## InGaZnO$_{4}$ (P2/m), Sb$_\text{Ga}$ center, with its cations ordered, in its lowest form at each charge
DFT-HSE06 results
remark: not checked against measurements
(0/+2) level relative to the valence band maximum: 2.61 eV
linear pressure coefficient of ε(+2/0) − E$_{VBM}$: 1 meV/GPa
d[E$_{C}$ − ε(+2/0)]/dP: 22 meV/GPa

## oxygen vacancy (V_O) in amorphous indium gallium oxide with In:Ga = 3:1, 180-atom sample no. 4
DD-PBE0 results
remark: a learned potential made the glass; not checked against measurements
(+2/0) charge transition level below the conduction band minimum, between the most stable site of each charge state: -0.13 eV

## Langmuir–Hinshelwood step cyclo[C(CHCH$_{2}$)CHCHCHCHCH](a) + O(a) → cyclo[C(CHCH)CHCHCHCHCH](a) + OH(a) over Mo(110)
rev-vdW-DF2 results
remark: not checked against measurements
energy of reaction with all species adsorbed separately: 0.83 eV

## amorphous In-Ga-Zn-O (In:Ga:Zn = 2:1:2), In atom (bonded to 6 O; 3.11 Å from the defect) at interstitial H (charge +1; as a hydroxyl; nearest metals Zn at 2.4 Å, Zn at 2.5 Å, In at 2.8 Å, Ga at 3.0 Å and In at 3.1 Å)
LAK on r2SCAN geometries results
remark: such values missed their lab check, which had only other elements; a learned potential made the glass
C_Q(¹¹⁵In): 95 MHz

## bare tungsten(110), MoOCl4 adsorbed on a full inhibitor layer of acetylacetone (enol) (bound by Hacac → C5H7O2* + ½ H2; 2.7 per nm²), 1.48 nm² cell, gas at 10 Pa
transition-state theory on rev-vdW-DF2//r2SCAN+rVV10 results
remark: not checked against measurements; each molecule is taken to wait as the bound ion; the adsorbed precursor is ionized, so this holds only at about one per cell; with estimated vibrations
log10(θ) at adsorption-desorption equilibrium for the intact molecule, 400 °C, reactions ignored: -2.9

## intermediate of the gas-phase protolysis Si(CH3)3(N(CH3)2) + HI → SiI(CH3)3 + HN(CH3)2, singlet, whose only reacting bonds are the old Si-N and the new H-N
ωB97X-D3(BJ) results
H-N bond distance (bond that forms during the reaction): 1.08 Å
MBO(H–N) for the bond formed during the reaction: 0.70

## MFM capacitor at 0 V (ferroelectric: tetragonal P4mm PbTiO$_{3}$ (001), both electrodes: Ag (001)), 17 cation planes thick, ending in TiO2, fcc Ag strained to fit the film, abrupt single-domain model
TASK on r2SCAN+rVV10 geometries results
remark: not checked against measurements; the electrode is strained by up to 5.0%; carriers spilled into the film in r2SCAN+rVV10, so barriers and fields reflect a pinned band edge, not the interface
out-of-plane electric field in the film (negative when opposite to the polarization): -4.1 MV/cm

## bare C54-TiSi2(001), C atom (bonded to 3 H and C; one of 2 alike) of intact adsorbed ZnEt2, coverage 0.64 per nm²
r2SCAN+rVV10 results
remark: the thin slab distorts; the surface is metastable, as it has a lower form
shortest C-H bond distance: 1.09 Å
longest C–H bond: 1.10 Å
length of the C–C bond: 1.53 Å
height h above the top non-H atom of the adsorbate-free slab: 3.5 Å